Simulation summary

r²SCAN predicts that Ni on Sn's site in rutile SnO2 (space group P42/mnm) (net spin 0 μB at charge 0 and 1 μB at charge -1, in a metastable form at charge -1) (remark: this method missed its lab check) has a (0/1-) acceptor level above the valence band of 1.08 eV and a (0/1-) acceptor level below the conduction band of 0.70 eV. HSE06 gives Rh on Si's site in 3C-SiC (space group F-43m) (net spin 1 μB at charge 0 and 2 μB at charge -1) a (0/1-) acceptor level above the valence band of 2.17 eV and a (0/1-) acceptor level below the conduction band of 0.05 eV.